First-principles data

r2SCAN gives Ag₂ScF₆ (space group Pnnm, orthorhombic) an average on-site plus induced spin moment μs per Ag of 0.50 Bohr magnetons.
r2SCAN+U gives La2MgMoO6 (space group P21/c) an average on-site plus induced spin moment μs per Mo of 2 Bohr magnetons.